Task: estimate the LDA result for the (010) surface of TiAlV2C4 in C2/m (5.9 Å film).
Answer: E_vac − EF 4.31 eV